DFT results

Q: What does r2SCAN give for cubic Rh₆Ca₂B in Fm3̄m, cubic?
A: The average net Bader charge per Ca atom is 1.30 e, the average net Bader charge per Rh atom is -0.45 e and the average net Bader charge per B atom is 0.08 e.

Task: estimate the r2SCAN result for tetragonal NiCe₂N₂ in I4/mmm, tetragonal.
Answer: average net Bader charge per Ce atom 1.71 e, average net Bader charge per Ni atom -0.20 e and average net Bader charge per N atom -1.61 e

Task: estimate the r2SCAN+U result for orthorhombic PaCrSb₂O₈ in Cmmm, orthorhombic.
Answer: average net Bader charge per Cr atom 1.88 e, average net Bader charge per Pa atom 2.96 e, average net Bader charge per Sb atom 2.52 e and average net Bader charge per O atom -1.24 e

Q: What does r2SCAN give for Ti6ZnAl5 in Cmmm?
A: The average net Bader charge per Ti atom is 0.81 e, the average net Bader charge per Zn atom is -1.21 e and the average net Bader charge per Al atom is -0.73 e.

Task: estimate the r2SCAN+rVV10 result for monoclinic PdSr₂Br in P2₁/m, monoclinic.
Answer: average net Bader charge per Sr atom 1.32 e, average net Bader charge per Pd atom -1.73 e and average net Bader charge per Br atom -0.92 e

Q: What does r2SCAN give for trigonal Na₂Al₂O₇B₂ in P3̄1c, trigonal?
A: The average net Bader charge per Na atom is 0.90 e, the average net Bader charge per Al atom is 2.57 e, the average net Bader charge per B atom is 2.42 e and the average net Bader charge per O atom is -1.69 e.

Task: estimate the r2SCAN result for Zr3Zn2Al in P4/mmm.
Answer: average net Bader charge per Zr atom 0.95 e, average net Bader charge per Zn atom -1.01 e and average net Bader charge per Al atom -0.82 e

Q: What does r2SCAN give for orthorhombic Ag₂LaCa₃ in Pmc2₁, orthorhombic?
A: The average net Bader charge per Ca atom is 1.22 e, the average net Bader charge per La atom is 0.95 e and the average net Bader charge per Ag atom is -2.31 e.

Task: estimate the r2SCAN result for rhombohedral Co₃Ni₂CuS₈ in R3m, rhombohedral.
Answer: average net Bader charge per Cu atom 0.60 e, average net Bader charge per Ni atom 0.64 e, average net Bader charge per Co atom 0.78 e and average net Bader charge per S atom -0.53 e

Task: estimate the r2SCAN result for monoclinic BiSrF₇ in P2₁/m, monoclinic.
Answer: average net Bader charge per Sr atom 1.78 e, average net Bader charge per Bi atom 3.04 e and average net Bader charge per F atom -0.69 e

Q: What does r2SCAN give for triclinic SnSr₄N₄ in P1̄, triclinic?
A: The average net Bader charge per Sr atom is 1.43 e, the average net Bader charge per Sn atom is 1.66 e and the average net Bader charge per N atom is -1.84 e.

Q: What does r2SCAN+rVV10 give for triclinic CoS₆F₂ in P1̄, triclinic?
A: The average net Bader charge per Co atom is 1.36 e, the average net Bader charge per S atom is 0.03 e and the average net Bader charge per F atom is -0.75 e.

Task: estimate the r2SCAN result for hexagonal Au₅K in P6/mmm, hexagonal.
Answer: average net Bader charge per K atom 0.79 e and average net Bader charge per Au atom -0.16 e

Q: What does r2SCAN give for tetragonal Al₂Rh₂Co₂MnTi in P4̄m2, tetragonal?
A: The average net Bader charge per Ti atom is 1.46 e, the average net Bader charge per Mn atom is 0.67 e, the average net Bader charge per Co atom is -0.82 e, the average net Bader charge per Rh atom is -2.08 e and the average net Bader charge per Al atom is 1.84 e.

Q: What does r2SCAN+U give for orthorhombic MgTiO₄B in Pmc2₁, orthorhombic?
A: The average net Bader charge per Mg atom is 1.77 e, the average net Bader charge per Ti atom is 2.07 e, the average net Bader charge per B atom is 2.42 e and the average net Bader charge per O atom is -1.56 e.

Q: What does r2SCAN give for orthorhombic Bi₃TeO₇ in C222₁, orthorhombic?
A: The average net Bader charge per Bi atom is 1.96 e, the average net Bader charge per Te atom is 2.87 e and the average net Bader charge per O atom is -1.25 e.

Q: What does r2SCAN give for CaMg2Zn2Sn2 in R-3m?
A: The average net Bader charge per Ca atom is 1.38 e, the average net Bader charge per Mg atom is 1.53 e, the average net Bader charge per Zn atom is -0.66 e and the average net Bader charge per Sn atom is -1.56 e.

Task: estimate the r2SCAN result for Hf2RhAs in P21/m.
Answer: average net Bader charge per Hf atom 1.65 e, average net Bader charge per Rh atom -1.86 e and average net Bader charge per As atom -1.43 e

Q: What does r2SCAN give for orthorhombic Mo₁₄TaHf in Cmmm, orthorhombic?
A: The average net Bader charge per Hf atom is 1.18 e, the average net Bader charge per Ta atom is 0.55 e and the average net Bader charge per Mo atom is -0.12 e.

Q: What does r2SCAN give for monoclinic RhCoFe₄ in C2/m, monoclinic?
A: The average net Bader charge per Fe atom is 0.24 e, the average net Bader charge per Co atom is -0.18 e and the average net Bader charge per Rh atom is -0.77 e.

Task: estimate the r2SCAN result for TiAlSb in I4/mmm.
Answer: average net Bader charge per Ti atom 0.87 e, average net Bader charge per Al atom 0.58 e and average net Bader charge per Sb atom -1.45 e

Task: estimate the r2SCAN result for monoclinic Zn₂BaK₂O₄ in C2/m, monoclinic.
Answer: average net Bader charge per K atom 0.82 e, average net Bader charge per Ba atom 1.51 e, average net Bader charge per Zn atom 1.15 e and average net Bader charge per O atom -1.36 e

Q: What does r2SCAN+rVV10 give for trigonal BaAg₂Cs₃Br₉ in P3̄m1, trigonal?
A: The average net Bader charge per Cs atom is 0.87 e, the average net Bader charge per Ag atom is 0.67 e, the average net Bader charge per Ba atom is 1.50 e and the average net Bader charge per Br atom is -0.61 e.

Q: What does r2SCAN+rVV10 give for monoclinic C₁₂H₁₀Br₂ in C2/c, monoclinic?
A: The average net Bader charge per C atom is -0.02 e, the average net Bader charge per H atom is 0.05 e and the average net Bader charge per Br atom is -0.11 e.